Simulation summary

According to CCSD(T)//ωB97X-D3(BJ), the gas-phase ion-pair formation e⁻ + Ir(Me-amd) → Ir⁻ + Me-amd⁺ (rearranged) + e⁻ (Me-amd: N,N'-dimethylacetamidinato) (remark: not checked against measurements) has a 0 K thermochemical limit for the reaction of 9.76 eV.
At the PBE0-D3(BJ)//ωB97X-D3(BJ) level, the gas-phase ion-pair formation e⁻ + P(NHMe)3 → P(NHMe)2⁺ + NHMe⁻ + e⁻ (remark: not checked against measurements) shows a 0 K thermochemical limit for the reaction of 8.46 eV.
According to ωB97M-V//ωB97X-D3(BJ), the gas-phase dissociative ionization e⁻ + Si(OMe)3(dmp) → Si(OMe)2(dmp) + OCH3⁺ (rearranged) + 2 e⁻ (dmp: 3-dimethylaminopropyl) (remark: not checked against measurements) has a 0 K thermochemical limit for the reaction of 12.32 eV.
At the CCSD(T)//ωB97X-D3(BJ) level, the gas-phase dissociative electron attachment e⁻ + InMe(OSiMe3) → In(OSiMe3) + CH3⁻ (remark: not checked against measurements) shows a 0 K thermochemical limit for the reaction of 0.44 eV.
According to CCSD(T)//ωB97X-D3(BJ), the loss of Cl⁻ from ZrCl₄(NH₃) on gas-phase electron attachment to leave neutral ZrCl₃(NH₃) (remark: not checked against measurements) has a 0 K thermochemical limit for the reaction of 1.27 eV.
According to CCSD(T)//ωB97X-D3(BJ), the gas-phase dissociative electron attachment e⁻ + TeCl(NiPr2) → Te(NiPr2)⁻ + Cl (remark: not checked against measurements) has a 0 K thermochemical limit for the reaction of 1.17 eV.
At the r²SCAN-D4//ωB97X-D3(BJ) level, the gas-phase dissociative ionization e⁻ + Hf(NMe2)(OH)3 → Hf(OH)3 + NMe2⁺ (rearranged) + 2 e⁻ (remark: not checked against measurements) shows a 0 K thermochemical limit for the reaction of 9.72 eV.
At the ωB97M-V//ωB97X-D3(BJ) level, the NH₂⁻ + Mn(CO)₃ fragmentation channel in DEA to gaseous Mn(NH₂)(CO)₃ (remark: not checked against measurements; unsure, as CCSD(T) disagrees; the double hybrid and the other functionals disagree) shows a 0 K thermochemical limit for the reaction of 2.62 eV.
At the PBE0-D3(BJ)//ωB97X-D3(BJ) level, the gas-phase dissociative ionization e⁻ + Cu(acac)(NMe3) → Cu(acac)⁺ + NMe3 + 2 e⁻ (acac: acetylacetonato) (remark: not checked against measurements; the double hybrid and the other functionals disagree) shows a 0 K thermochemical limit for the reaction of 8.75 eV.
At the PBE0-D3(BJ)//ωB97X-D3(BJ) level, the gas-phase dissociative electron attachment e⁻ + CoCp(NMe3) → Co(NMe3)⁻ (as loosely held pieces) + Cp (remark: not checked against measurements) shows a 0 K thermochemical limit for the reaction of 3.16 eV.
At the CCSD(T)//ωB97X-D3(BJ) level, the gas-phase ion-pair formation e⁻ + Ge(NHMe)(NEtMe) → Ge(NHMe)⁻ + NEtMe⁺ (rearranged) + e⁻ (remark: not checked against measurements; a ground state's spin is unsure) shows a 0 K thermochemical limit for the reaction of 8.09 eV.
At the ωB97M-V//ωB97X-D3(BJ) level, the gas-phase dissociative ionization e⁻ + W(CO)4(PMe3) → W(CO)3(PMe3)⁺ + CO + 2 e⁻ (remark: not checked against measurements; far from the other functionals) shows a 0 K thermochemical limit for the reaction of 8.70 eV.
At the B2GP-PLYP-D3(BJ)//ωB97X-D3(BJ) level, the gas-phase dissociative ionization e⁻ + La(NMe2)2(OH) → La(NMe2)2 + OH⁺ + 2 e⁻ (remark: not checked against measurements) shows a 0 K thermochemical limit for the reaction of 18.07 eV.
According to r²SCAN-D4//ωB97X-D3(BJ), the gas-phase dissociative ionization e⁻ + SeMe(tBu) → Se(tBu)⁺ + CH3 + 2 e⁻ (remark: not checked against measurements) has a 0 K thermochemical limit for the reaction of 10.78 eV.
At the CCSD(T)//ωB97X-D3(BJ) level, the gas-phase ion-pair formation e⁻ + Te(NMe2)(OH) → Te(OH)⁻ + NMe2⁺ (rearranged) + e⁻ (remark: not checked against measurements) shows a 0 K thermochemical limit for the reaction of 5.97 eV.
According to CCSD(T)//ωB97X-D3(BJ), the gas-phase ion-pair formation e⁻ + NbEtCl4 → NbCl4⁻ + C2H5⁺ + e⁻ (remark: not checked against measurements; some of this molecule's thresholds have a large triples correction) has a 0 K thermochemical limit for the reaction of 7.16 eV.
According to r²SCAN-D4//ωB97X-D3(BJ), the gas-phase dissociative ionization e⁻ + NbF5(SMe2) → NbF5⁺ + Me2S + 2 e⁻ (remark: not checked against measurements) has a 0 K thermochemical limit for the reaction of 14.11 eV.
At the PBE0-D3(BJ)//ωB97X-D3(BJ) level, the gas-phase dissociative electron attachment e⁻ + Sb(SMe)3 → Sb(SMe)2⁻ + SMe (remark: not checked against measurements) shows a 0 K thermochemical limit for the reaction of 0.71 eV.
At the B2GP-PLYP-D3(BJ)//ωB97X-D3(BJ) level, the gas-phase ion-pair formation e⁻ + BMe3(OMe2) → BMe2(OMe2)⁺ + CH3⁻ + e⁻ (remark: not checked against measurements) shows a 0 K thermochemical limit for the reaction of 8.30 eV.
At the B2GP-PLYP-D3(BJ)//ωB97X-D3(BJ) level, the gas-phase dissociative ionization e⁻ + W(CO)5(py) → W(CO)4(py)⁺ + CO + 2 e⁻ (py: pyridine) (remark: not checked against measurements) shows a 0 K thermochemical limit for the reaction of 9.06 eV.
According to CCSD(T)//ωB97X-D3(BJ), the gas-phase ion-pair formation e⁻ + nacnac → CH3NC(CH3)CHC(CH3)NCH2⁺ + H⁻ + e⁻ (parent molecule: the neutral radical of the N,N'-dimethyl-2,4-pentanediiminato ligand) (remark: not checked against measurements) has a 0 K thermochemical limit for the reaction of 8.89 eV.
According to CCSD(T)//ωB97X-D3(BJ), the gas-phase dissociative ionization e⁻ + BCl3(NMe3) → BCl2(NMe3)⁺ + Cl + 2 e⁻ (remark: not checked against measurements) has a 0 K thermochemical limit for the reaction of 10.11 eV.
At the r²SCAN-D4//ωB97X-D3(BJ) level, the gas-phase dissociative electron attachment e⁻ + LaPhCl2 → LaPhCl⁻ (rearranged) + Cl (remark: not checked against measurements) shows a 0 K thermochemical limit for the reaction of 4.36 eV.
According to r²SCAN-D4//ωB97X-D3(BJ), the gas-phase ion-pair formation e⁻ + MnEt(CO)5 → MnEt(CO)4⁻ (rearranged) + CO⁺ + e⁻ (remark: not checked against measurements) has a 0 K thermochemical limit for the reaction of 13.23 eV.